Simulation summary

According to HSE06 on r2SCAN geometries, an O atom (neighbours Ga at 1.81 Å (which has 4 O), Ga at 1.89 Å (4 O), In at 2.18 Å (6 O); 2.69 Å from the defect) at an O vacancy (charge +1; the missing O was bonded to 2 Ga and 1 Zn; nearest metals Ga at 1.8 Å, Ga at 1.8 Å, Zn at 2.2 Å, Ga at 3.2 Å and In at 3.4 Å) in low-density amorphous InGaZnO4 (5.24 g/cm³) (remark: a learned potential made the glass; this form is never the stable one in HSE06) has a s contribution to the local spin moment in the PAW sphere of 0.006 electrons and a p-orbital spin population in the atom's PAW sphere of 0.057 electrons.
At the r²SCAN level, a Ga atom (neighbours O at 1.82, 1.85, 1.86 and 1.89 Å; nearest metal Ga at 3.09 Å; 4.36 Å from the defect) at an O vacancy (charge +1; the missing O was bonded to 3 Ga; nearest metals Ga at 1.8 Å, Ga at 2.2 Å, Ga at 2.2 Å, Ga at 2.7 Å and Ga at 3.4 Å) in amorphous In-Ga-O with In:Ga = 1:5 (remark: a learned potential made the glass; this form is never the stable one in HSE06) shows a s contribution to the local spin moment in the PAW sphere of 0.005 electrons, a p-orbital spin population in the atom's PAW sphere of 0.004 electrons and a spin-up minus spin-down d occupation in the atom's PAW sphere of 0.001 electrons.
At the HSE06 on r2SCAN geometries level, a Zn atom (neighbours O at 2.00, 2.04, 2.09, 2.11 and 2.37 Å; H at 1.74 Å; nearest metal Zn at 2.78 Å; 1.74 Å from the defect) at interstitial H (charge 0; as H on metal; nearest metals Zn at 1.7 Å, Zn at 1.8 Å, Zn at 2.8 Å, Zn at 2.9 Å and In at 2.9 Å) in amorphous In-Zn-O with In:Zn = 1:3 (remark: a learned potential made the glass; the structure isn't a minimum in HSE06; this form is never the stable one in HSE06) shows a s contribution to the local spin moment in the PAW sphere of -0.010 electrons, a p-orbital spin population in the atom's PAW sphere of 0.009 electrons and a spin-up minus spin-down d occupation in the atom's PAW sphere of 0.059 electrons.
According to HSE06 on r2SCAN geometries, an In atom (neighbours O at 2.16, 2.17, 2.20, 2.20, 2.21 and 2.35 Å; nearest metal Ga at 3.01 Å; 4.17 Å from the defect) at an O vacancy (charge +1; the missing O was bonded to 1 In and 3 Zn; nearest metals Zn at 1.7 Å, Zn at 1.9 Å, In at 2.1 Å, Zn at 2.5 Å and Ga at 3.6 Å) in non-crystalline In–Ga–Zn oxide with [In]:[Ga]:[Zn] = 1:1:4 (remark: a learned potential made the glass; it may ionize in a larger cell; this form is never the stable one in HSE06) has a s contribution to the local spin moment in the PAW sphere of 0.001 electrons, a p-orbital spin population in the atom's PAW sphere of 0.000 electrons and a spin-up minus spin-down d occupation in the atom's PAW sphere of 0.000 electrons.
According to LAK on r2SCAN geometries, a Ga atom (neighbours O at 1.90, 1.90, 1.92, 1.99 and 2.00 Å; nearest metal Ga at 2.84 Å; 3.65 Å from the defect) at an O vacancy (charge +1; the missing O was bonded to 3 Ga; nearest metals Ga at 1.7 Å, Ga at 2.1 Å, Ga at 2.4 Å, Ga at 2.6 Å and Ga at 3.3 Å) in amorphous Ga2O3 (remark: a learned potential made the glass; this form is never the stable one in HSE06) has a s contribution to the local spin moment in the PAW sphere of 0.002 electrons, a p-orbital spin population in the atom's PAW sphere of 0.002 electrons and a spin-up minus spin-down d occupation in the atom's PAW sphere of 0.001 electrons.
At the r²SCAN level, a Ga atom (neighbours O at 1.81, 1.83 and 1.83 Å; nearest metal Ga at 2.73 Å; 1.77 Å from the defect) at an O vacancy (charge +1; the missing O was bonded to 1 In and 2 Ga; nearest metals Ga at 1.7 Å, Ga at 1.8 Å, In at 2.5 Å, In at 3.5 Å and In at 3.8 Å) in amorphous In-Ga-O with In:Ga = 1:1 (remark: a learned potential made the glass; this form is never the stable one in HSE06) shows a s contribution to the local spin moment in the PAW sphere of 0.028 electrons, a p-orbital spin population in the atom's PAW sphere of 0.067 electrons and a spin-up minus spin-down d occupation in the atom's PAW sphere of 0.018 electrons.
At the r²SCAN level, a Ga atom (neighbours O at 1.81, 1.83, 1.87 and 1.90 Å; nearest metal Zn at 3.05 Å; 4.19 Å from the defect) at an O vacancy (charge +1; the missing O was bonded to 2 Ga and 1 Zn; nearest metals Ga at 1.6 Å, Zn at 2.6 Å, Ga at 2.7 Å, Ga at 3.1 Å and Zn at 3.2 Å) in amorphous Ga-Zn-O with Ga:Zn = 1:1 (remark: a learned potential made the glass; this form is never the stable one in HSE06) shows a s contribution to the local spin moment in the PAW sphere of 0.005 electrons, a p-orbital spin population in the atom's PAW sphere of 0.006 electrons and a spin-up minus spin-down d occupation in the atom's PAW sphere of 0.002 electrons.
At the HSE06 on r2SCAN geometries level, a Zn atom (neighbours O at 1.94, 1.95 and 2.02 Å; nearest metal Zn at 2.76 Å; 1.75 Å from the defect) at an O vacancy (charge +1; the missing O was bonded to 4 Zn; nearest metals Zn at 1.8 Å, Zn at 1.9 Å, Zn at 2.4 Å, Zn at 3.0 Å and Zn at 3.1 Å) in amorphous Ga-Zn oxide (Ga:Zn = 1:5) (remark: a learned potential made the glass; this form is never the stable one in HSE06) shows a s contribution to the local spin moment in the PAW sphere of 0.054 electrons, a p-orbital spin population in the atom's PAW sphere of 0.053 electrons and a spin-up minus spin-down d occupation in the atom's PAW sphere of 0.009 electrons.
At the LAK on r2SCAN geometries level, an O atom (neighbours Ga at 1.77 Å (which has 3 O), Ga at 1.89 Å (5 O); 2.58 Å from the defect) at an O vacancy holding one H (charge 0; as H on metal; the missing O was bonded to 3 Ga; nearest metals Ga at 1.7 Å, Ga at 1.8 Å, Ga at 2.4 Å, Ga at 3.4 Å and Ga at 3.7 Å) in amorphous Ga-Zn-O with Ga:Zn = 5:1 (remark: a learned potential made the glass; this form is never the stable one in HSE06) shows a s contribution to the local spin moment in the PAW sphere of 0.004 electrons and a p-orbital spin population in the atom's PAW sphere of 0.118 electrons.